Task: estimate the r2SCAN on HSE06 geometries result for Li(Ga)–S(N) in GaN (charge 0, spin 1/2, about Cs symmetry, nucleus: N with 3 Ga at 1.94 to 1.97 Å and 1 Li at 2.23 Å, with the most spin).
Answer: quadrupole coupling eQVzz/h of ¹⁴N 3.58 MHz and net spin on the atom (in its Voronoi cell) 0.702 electrons

Task: estimate the DD-PBE0 on HSE06 geometries result for Hf(Al)–Zn(Al) in AlN (charge -1, spin 1/2, about Cs symmetry, nucleus: N with 4 Al at 1.87 to 1.90 Å, 3.66 Å from the atom with the most spin, mean of 2 alike) (remark: the sign means little, as η is near 1).
Answer: quadrupole coupling eQVzz/h of ¹⁴N -0.12 MHz

Q: What does DD-PBE0 on HSE06 geometries give for C on B's site next to C on B's site in BN [F-43m] (charge +1, spin 1/2, about Cs symmetry, nucleus: N with 1 C at 1.42 Å and 2 B at 1.53 Å, 2.09 Å from the atom with the most spin) (remark: the sign means little, as η is near 1)?
A: The quadrupole coupling eQVzz/h of ¹⁴N is 3.45 MHz.